Cu2Pd3Te4 (space group Cm) was studied in r2SCAN+rVV10, where its density equals 8.38 g/cm³, its energy above competing phases equals 98 meV/atom, its cohesive energy equals 3.70 eV/atom and its states at Fermi level equals 0.50 per eV per atom.
Within DFT (r2SCAN), orthorhombic Ti2Zn3Ge (space group #63) is found to have a density of 6.78 g/cm³, a cohesive energy of 3.30 eV/atom and a states at Fermi level of 0.407 per eV per atom.
triclinic C26H26O2N10S14 (space group #2) was studied in r2SCAN+D4, where its density equals 1.66 g/cm³ and its energy above competing phases equals 288 meV/atom.
Within DFT (r2SCAN), trigonal Mn3GaSiTe6 (space group #159) is found to have a density of 5.55 g/cm³, an energy above competing phases of 72 meV/atom, a cohesive energy of 3.18 eV/atom and a states at Fermi level of 0.38 per eV per atom.
Within r2SCAN+U, triclinic Ni2IrO5 (space group #2) is found to have a density of 7.08 g/cm³, an energy above competing phases of 173 meV/atom and a states at Fermi level of 0.07 per eV per atom.
Within DFT (r2SCAN), FeF3 (space group P6/mmm) is found to have a density of 3.03 g/cm³, an energy above competing phases of 20 meV/atom and a cohesive energy of 4.43 eV/atom. In experiments on FeF3 (D0_12, R-3c), the density is 3.52 g/cm³. In experiments on FeF3 (R-3c), the cohesive energy is 4.25 eV per atom (heats of formation).
monoclinic InVO3 (space group #5) was studied in r2SCAN+U, where its density equals 6.04 g/cm³ and its energy above competing phases equals 29 meV/atom.
rhombohedral Sc6Ni12Cu6Ga14Ge (space group #146) was studied in DFT (r2SCAN), where its density equals 7.47 g/cm³, its energy above competing phases equals 28 meV/atom, its cohesive energy equals 4.26 eV/atom and its states at Fermi level equals 0.52 per eV per atom.
Within r2SCAN+rVV10, CoTiW2S6 (space group Cmcm) is found to have a density of 6.53 g/cm³, a cohesive energy of 5.41 eV/atom and a states at Fermi level of 0.206 per eV per atom.
Within r2SCAN+rVV10, monoclinic BiP2O6F (space group #4) is found to have a density of 4.48 g/cm³, an energy above competing phases of 50 meV/atom and a cohesive energy of 4.98 eV/atom.
Within DFT (r2SCAN), hexagonal In2NbO3 (space group #191) is found to have a density of 4.84 g/cm³, an energy above competing phases of 210 meV/atom, a cohesive energy of 5.04 eV/atom and a states at Fermi level of 0.16 per eV per atom.
orthorhombic TaMo2C2 (space group #63) was studied in DFT (r2SCAN), where its density equals 10.96 g/cm³, its energy above competing phases equals 59 meV/atom, its cohesive energy equals 7.19 eV/atom and its states at Fermi level equals 0.38 per eV per atom.